First-principles data

The etch step (*Si)3CH + H(g) → (*Si)2CH2 + *Si• (H• breaking the C-Si back bond, from the C side) on 4H-SiC(000-1) with a monolayer of H (one on each outermost C atom) (0.98 nm² surface cell) was studied in RPBE//r²SCAN+rVV10 (remark: not checked against measurements; on the hexagonally stacked one of this polytype's two terraces), where its energy of adsorption before reaction (negative = favourable) equals 0.08 eV and its E_rxn (product minus isolated reactants) equals 0.41 eV. Within DD-PBE0 on HSE06 geometries, Mn on the Y site in cubic yttrium oxide [Ia-3] (charge -1, spin 5/2, on the Y site with 6 O at a mean 2.28 Å, about S6 symmetry, nucleus: O with 3 Y at 2.22 to 2.29 Å and 1 Mn at 2.30 Å, 2.3 Å from the atom with the most spin, mean of 6 alike) is found to have an isotropic ¹⁷O HFCC of -5.51 MHz, a uniaxial hyperfine constant b of the oxygen-17 nucleus (A∥ = a + 2b) of -0.85 MHz, a ¹⁷O quadrupolar coupling constant CQ of -1.63 MHz and a spin density integrated over the atom's Voronoi cell of 0.041 electrons. The reaction BCl* → B* + Cl* (decomposition of an adsorbed fragment; the group's Cl moves to a surface Si atom that is two bonds from its site) bridging the two atoms of one dimer (Si and Si) on Si0.5Ge0.5(001)-(2×1) at the Si in-plane lattice parameter (ε = −2.0%), otherwise clean (2.36 nm² surface cell) was studied in RPBE//r²SCAN+rVV10 (remark: r2SCAN+rVV10 missed its lab check on barriers; may be too high, as neighbouring dimers tilt alike at a saddle; one random arrangement of the alloy), where its E_act equals 1.09 eV and its reverse reaction barrier equals 0.61 eV. Within RPBE on r²SCAN+rVV10 geometries, individual Sc atom on a free-standing 1H-MoTe2 monolayer in which O occupies one Te site of the upper Te plane (remark: the same calculation in r2SCAN+rVV10 missed its lab check; at its deepest site the atom has taken the place of one Mo, which it pushed off) is found to have a binding strength at the deepest site, measured from the isolated atom (positive if bound) of 3.74 eV and an energy at the most stable site relative to an adatom on the pristine sheet of -2.55 eV. An ordered monolayer of the carboxylic acid C9H18O2 (R-COOH → RCOO* + H*, R = octyl, H* on a surface anion) on clean (10-10) facet of GaN (2.43 molecules per square nanometre, with 2 in the computational cell) was studied in rev-vdW-DF2 (remark: not checked against measurements), where its energy change per molecule on reaction of the gas with the uncoated surface (negative if energy is released) equals -3.94 eV and its reaction energy per unit area relative to the uncoated surface and gas-phase molecules (negative = favorable) equals -9.6 eV/nm². An O atom (bonded to 1 Ga and 3 Zn; 3.18 Å from the defect) at an O vacancy holding two H (charge +2; as one H on metal and a hydroxyl; the missing O was bonded to 2 Ga and 1 Zn; nearest metals Ga at 1.7 Å, Zn at 2.0 Å, Ga at 2.9 Å, Zn at 3.0 Å and Ga at 3.3 Å) in amorphous gallium-zinc oxide (1:5 Ga:Zn) was studied in DFT-r2SCAN (remark: such values missed their lab check; a learned potential made the glass), where its oxygen-17 quadrupolar coupling C_Q equals 1.74 MHz and its quadrupole asymmetry parameter η equals 0.11. Within r²SCAN with HSE06 band edges, As at an interstitial site in rhombohedral lanthanum aluminate [R-3c] (remark: a lower state may be missing; the guest may have taken a host atom's site) is found to have a most positive stable charge state of 5 e and a minimum stable charge state of -3 e. Within ωB97M-V//ωB97X-D3(BJ), the gas-phase ion-pair formation e⁻ + Te(NHMe)(NEtMe) → Te(NHMe)⁻ + NEtMe⁺ (rearranged) + e⁻ (remark: not checked against measurements) is found to have a 0 K thermochemical threshold energy of 5.39 eV. Within DFT-r2SCAN, Ca on Al's site next to Si on Al's site in alpha-Al2O3 [R-3c] (in its lowest form at each charge) (remark: not checked against measurements) is found to have a transition level ε(+/0) measured from the VBM of 0.12 eV, a pressure coefficient of ε(+1/0) − EV of -4 meV/GPa and a ∂(E_CBM − ε(+1/0))/∂P of 54 meV/GPa. The band of the C-H stretch of CH2 bonded to C and N (mixed with the antisymmetric C-H stretch of CH2 bonded to two C; the highest in wavenumber of 3 such; 2 modes per cell) at the reacting site after the step O-H* + SiMe3(NC4H8) → O-SiMe2(NC4H8)* + CH4 on SiO2 (amorphous, surface OH: 4.1 nm⁻²) (cell area 1.5 nm²) was studied in r²SCAN+rVV10 (remark: such values missed their lab check in r2SCAN+rVV10; one small patch, and a learned potential made the glass; the product may have lower forms), where its ν̃_harm of the band's lowest-wavenumber component equals 3068 cm-1 and its highest harmonic frequency in the band equals 3087 cm-1. Within DD-PBE0 on HSE06 geometries, Au on the Al site in 2H-aluminum nitride (charge 0, spin 1, about C1 symmetry, nucleus: N with 3 Al at 1.87 to 1.88 Å and 1 Au at 2.17 Å, 2.17 Å from the atom with the most spin) is found to have a ¹⁴N isotropic hyperfine coupling constant of 11.4 MHz, an axial part b of the ¹⁴N hyperfine interaction (A∥ = a_iso + 2b) of 8.81 MHz, a CQ(¹⁴N) of 3.84 MHz and a spin density integrated over the atom's Voronoi cell of 0.367 electrons. Tc on the Ti site in tetragonal strontium titanate [I4/mcm] (spin state with total moment 0 μB for defect charge +3 and 1 μB for defect charge +2) was studied in HISS (remark: depends on the cell's size; may include a distortion of the host itself; such values missed their lab check), where its emission FWHM at 0 K for electron capture in charge state +3 equals 0.54 eV. the aqueous cleavage of the Ge-O bond of GeF3-OSi(OH)3 (a cluster model of a silicate of Ge) by OH⁻ (3 further explicit waters, etchant at 1 mol/L, associative path) was studied in PBE0-D3(BJ)/SMD//B3LYP-D4 (remark: this method missed its lab check; no saddle was found, so a constrained structure stands in for it), where its Gibbs free energy change at 25 °C from the separated reactants to transition state 1 (Ge-O bond-forming step) equals -19.6 kJ mol⁻¹. Within r²SCAN+rVV10, an O atom (in O3Ru; bonded to Ru, and to Si of the surface; O-Ru 2.01 Å, O-surface Si 1.62 Å) of reacted RuO4 (split into O3Ru (on Co and Si) and O (on Co and Si)) on clean Si-Co-Si trilayer-terminated CoSi2(111) (surface coverage 0.91 nm⁻²) (remark: other products may be lower) is found to have a height h above the top non-H atom of the adsorbate-free slab of 1.6 angstrom. Within LAK on r²SCAN geometries, a Ga atom (bonded to 5 O; 3.70 Å from the defect) at an O vacancy with one H 3.9 Å away (charge +1; as H on metal; the missing O was bonded to 1 In and 3 Zn; the metals nearest to the vacant site are Zn at 2.0 Å, Zn at 2.1 Å, Zn at 2.4 Å, In at 2.5 Å and In at 3.0 Å) in amorphous In-Ga-Zn oxide (In:Ga:Zn = 3:1:1) (remark: such values missed their lab check; a learned potential made the glass) is found to have a ⁷¹Ga quadrupole coupling constant (C_Q) of 15.0 MHz. The band of the rock of CH3 bonded to N (the 3rd highest in wavenumber of 3 such; 6 modes per cell) at the reacting site after the step O-H* + Hf(NMe2)4 → O-Hf(NMe2)3* + HNMe2 on (0001)-oriented β-Si3N4 with 6.0 OH and 6.0 NH surface species per nm² (cell area 1.5 nm²) was studied in r²SCAN+rVV10 (remark: not checked against measurements; the product may have lower forms), where its out-of-plane IR intensity per cell equals 4.7 km/mol. Within DFT-HSE06, K on Zn's site in wurtzite ZnO [P63mc] (charge 0, spin 1/2, about Cs symmetry, nucleus: Zn with 4 O at 1.94 to 2.07 Å, 2.07 Å from the atom with the most spin) is found to have a ⁶⁷Zn quadrupolar coupling constant CQ of 27.6 MHz, a η of 0.26, a spin density integrated over the atom's Voronoi cell of 0.004 electrons, a l = 0 projected spin population in the atom's PAW sphere of -0.003 electrons, a l = 1 component of the spin population in the atom's PAW sphere of -0.006 electrons and a Nd↑ − Nd↓ in the atom's PAW sphere of 0.013 electrons. the attack of water on silicon (modeled by the Si(SiH3)2(OH)-H cluster), aided by NH3(aq), with rupture of the Si–H bond (3 additional explicit water molecules, 1 M etchant, associative mechanism) was studied in ωB97M-V/SMD//B3LYP-D4 (remark: this method missed its lab check; the change with temperature is unreliable; rough, as its top isn't a saddle), where its Gibbs free energy barrier at 80 °C (largest rise from the reactants or any preceding minimum) equals 83.6 kJ mol⁻¹ and its per-bond log10 TST rate (rate in s⁻¹) for 1 M etchant at T = 80 °C equals 0.5. substitutionally O-doped InAlP2 (P-4m2, 3.12% of P sites, 6.8×10²⁰ cm⁻³) (ordered alloy phase, periodic dopants in the neutral charge state, undoped r2SCAN lattice vectors, spin-orbit effects omitted) was studied in LAK on r²SCAN geometries (remark: not checked against measurements), where its computed average minority-spin in-gap impurity band energy relative to the VBM equals 1.47 eV, its computed onset of the impurity band in the gap (minority spin, VBM set to zero) equals 1.35 eV, its computed upper limit of the minority-spin band of impurity gap states above the valence-band maximum (VBM) equals 1.51 eV, its band filling of the minority-spin impurity states in the gap equals 0.0 %, its percentage oxygen character of the dopant-induced in-gap band in the minority spin channel equals 11 % and its in-gap IB weight on the NN atoms of O (minority spin, ↓) equals 44 %. Within HSE06 on r²SCAN geometries, an O atom (bonded to 1 In and 2 Ga; 3.68 Å from the defect) at interstitial H (charge -1; as H on metal; nearest metals Ga at 1.6 Å, Ga at 1.7 Å, Ga at 2.7 Å, Ga at 3.1 Å and Ga at 3.1 Å) in amorphous indium-gallium oxide (1:5 In:Ga) (remark: such values missed their lab check; a learned potential made the glass; usually not the lowest form at this charge) is found to have an oxygen-17 quadrupolar coupling C_Q of 5.64 MHz. SiH4 adsorbed on Si-terminated TaSi2(10-12) precovered with 7.9 CH3 per nm² (1.53 nm² cell) was studied in r²SCAN+rVV10//rev-vdW-DF2 (remark: the same calculation in rev-vdW-DF2 missed its lab check on clean surfaces; the surface itself rearranges; the layer rearranges into a higher form than its reference, and a lower one may exist; it may split as it lands; an adsorbed state may be short-lived; the layer has a lower arrangement that the search missed), where its ΔΔE_ads vs. clean surface (positive = weaker binding) equals -0.17 eV. Within transition-state theory with Eckart tunneling on ωB97M-V//ωB97X-D3(BJ), the gas-phase ligand-exchange reaction SnCl2 + GeH4 → SnHCl + GeH3Cl (remark: not checked against measurements) is found to have a log₁₀[k∞(100 °C)/(cm³ molec⁻¹ s⁻¹)] of -26.9, a log₁₀[k∞(200 °C)/(cm³ molec⁻¹ s⁻¹)] of -24.0, a log₁₀[k∞(300 °C)/(cm³ molec⁻¹ s⁻¹)] of -22.1 and a log₁₀[k∞(400 °C)/(cm³ molec⁻¹ s⁻¹)] of -20.7. the reaction Me-amd* → CH3NC(CH2)NCH3* + H* on Al/Cu-terminated θ-CuAl2(101) (Me-amd: N,N'-dimethylacetamidinate) was studied in rev-vdW-DF2 (remark: not checked against measurements), where its ΔE_rxn (species adsorbed separately) equals 0.53 eV. An O atom (of a hydroxyl; neighbours Zn at 1.98 Å (which has 5 O), Zn at 2.05 Å (4 O), In at 2.33 Å (6 O); H at 1.002 Å; 1.0 Å from the defect) at interstitial H (charge +1; as a hydroxyl; nearest metals Zn at 2.2 Å, Zn at 2.4 Å, Zn at 2.5 Å, Ga at 2.5 Å and In at 2.7 Å) in amorphous indium gallium zinc oxide with an atomic ratio of In:Ga:Zn = 1:1:2 (broadening of 1 eV, energy axis shifted so the ZnO peak matches experiment) was studied in LAK with a full core hole on r²SCAN geometries (remark: not checked against measurements; a learned potential made the glass), where its O K-edge XAS peak cross-section (1st of 2 peaks) equals 1.04 Mb and its absolute height of the 2nd of 2 peaks in the oxygen K-edge absorption spectrum equals 1.28 Mb.